Calculated properties

* tetragonal Tl₂CdGeTe₄ (space group I-42m): G0W0 from r2SCAN (with r2SCAN's spin-orbit coupling added) smallest direct bandgap in single-shot GW (G₀W₀) with spin–orbit effects 0.90 eV, calculated difference between the direct and fundamental band gaps (G0W0+SOC) 0.06 eV
* hexagonal Ra₂Mn₂Bi₂O (space group P6₃/mmc): r2SCAN+rVV10 theoretical density 7.88 g cm⁻³, ΔE vs. competing phases -32 meV atom⁻¹, E_coh 3.78 eV per atom
* hexagonal LiSrCd₄ (space group P6/mmm): Meep, on r2SCAN wire-grid extinction ratio (ER) at λ = 248 nm 11.1 dB, wire-grid transmission for the passed polarisation at 248 nm 37 %
* orthorhombic HgSnS₃ (space group Cmc2₁): HSE06+D3 calculated energy band gap 0.7 eV
* AgCd3InS5 (space group P1): DFT (r2SCAN) total magnetic moment per atom 0.0 μ_B/atom
* tetragonal Ti₃Pd₄ (space group I4/mmm): r2SCAN, from the Fermi surface average unscreened plasma frequency 3.40 eV
* orthorhombic ordered Cu₃Sn₀.₅Ge₀.₅ (space group Pmm2): r2SCAN, for the best-conducting or the mean polarisation energy of the lowest-lying plasmon mode for the most conducting or the mean polarization 15.59 eV
* rhombohedral In₃HfO₆ (space group R-3): r2SCAN with the coupling to phonons electronic specific heat coefficient γ calculated with r2SCAN 4.78 mJ/(mol K²)
* orthorhombic RbNbTeO₆ (space group Imma): DFT (r2SCAN) theoretical density 4.89 g cm⁻³, ΔE vs. competing phases -93 meV atom⁻¹, E_coh 5.00 eV per atom
* Bi2TeS2 (space group R-3m): strained cells' stresses (r2SCAN+rVV10) input longitudinal modulus for the AMSET calculation 60 GPa
* orthorhombic CsPbBr₃ (caesium lead bromide) (space group Pnma): HSE06+D3 calculated energy band gap 3.7 eV
* orthorhombic CaW₂O₆ (space group Pnma): hybrid DFT (HSE06) theoretical density 7.27 g cm⁻³, ΔE vs. competing phases 107 meV atom⁻¹
* monoclinic Sc₆SbSe₅ (space group C2/m): DFT-PBEsol theoretical density 5.33 g cm⁻³, ΔE vs. competing phases 40 meV atom⁻¹, D(EF) 0.54 per eV per atom
* tetragonal Cu₂BeSnS₄ (space group I-4), (101)-oriented surface: DFT (r2SCAN) (remark: may be polar) E_surf 0.6 J m-2
* hexagonal TiTaNi₆ (space group P-6m2): the Boltzmann equation for a metal (r2SCAN, scaled by Ziman's formula, with PBEsol's spin-orbit correction) phonon-limited resistivity at 77 K from the Ziman formula (r2SCAN, including any spin-orbit correction) 3.35 μΩ-cm
* GaAl2N3 (space group Cmc21): DFT (r2SCAN) (remark: without LO-TO splitting) highest optical phonon frequency at Γ 735 1/cm
* ilmenite-type manganese metastannate (space group R-3): Meep, on r2SCAN+U with the gap of HSE06 wire-grid extinction ratio (ER) at λ = 193 nm 14.2 dB, wire-grid transmission for the passed polarisation at 193 nm 46 %
* orthorhombic Cs₂WO₄ (caesium tungstate) (space group Pnma), (101)-oriented surface: r2SCAN+rVV10 E_surf 0.3 J m-2
* monoclinic Mg₂ZnS₃ (space group Cc): hybrid DFT (HSE06) calculated smallest direct gap 4.07 eV, theoretical density 2.67 g cm⁻³, ΔE vs. competing phases 22 meV atom⁻¹
* LaAg10Al2 (space group C2/m), no spin: DFT (r2SCAN) theoretical density 8.75 g cm⁻³, E_coh 3.22 eV per atom, D(EF) 0.331 per eV per atom
* Tm3NiRhIn4 (space group P-6), (21-31) surface, no spin: r2SCAN+rVV10 E_surf 1.5 J m-2
* tetragonal MnNi₇As₂ (space group I4/mmm): DFT (r2SCAN) volume 12 Å³/atom
* tetragonal CuAgZn₂ (space group P4/mmm), (110)-oriented surface: DFT (r2SCAN) E_surf 1.2 J m-2
* MgGeAs2 (space group I-42d): DFT (r2SCAN) theoretical density 4.16 g cm⁻³, ΔE vs. competing phases 8 meV atom⁻¹, E_coh 3.19 eV per atom
* PdCrO₂ delafossite, temperature: 1600: PET-OMat, by classical dynamics mean linear thermal expansion coefficient from 300 to 1600 K by molecular dynamics with a universal interatomic potential 11.3 ppm/°C
* Li3AgGe (space group Cmcm): r2SCAN+rVV10 current spin polarisation (positive for majority spin) 0.00 %, root-mean-square band velocity at EF 6.88 10⁵ m/s, ωp,min over all directions 3.57 eV, bulk resistivity times mean free path, ρ0λ 15.1 10⁻¹⁶ Ω m², ρλ figure of merit along the optimum axis 10.8 10⁻¹⁶ Ω m², ρλ figure of merit along the least favorable axis 25.0 10⁻¹⁶ Ω m²
* MgZn4Se5 (space group P3m1), (11-20) surface: DFT (r2SCAN) E_surf 0.4 J m-2
* orthorhombic Er₆Ga₂Al (space group Pnma): r2SCAN+rVV10 (remark: 4f moments left out) total magnetic moment per atom 0.0 μ_B/atom
* monoclinic Hf₂Ti₂C₃ (space group C2/m): DFT (r2SCAN) bulk modulus K 195 GPa
* stannite-type copper zinc tin sulphide: DFT (r2SCAN) shear elastic modulus 32 GPa, E-modulus 84 GPa
* cubic Rb₂LiScF₆ (space group Fm-3m): DFT (r2SCAN) total magnetic moment per atom 0.0 μ_B/atom
* monoclinic Zn₃Sb₂ (trizinc diantimonide) (space group C2/m): DFT (r2SCAN) ΔHf -0.1 eV per atom [experimental value: Zn3Sb2 (phase not stated): formation enthalpy = -30.5 kJ/mol (298 K)]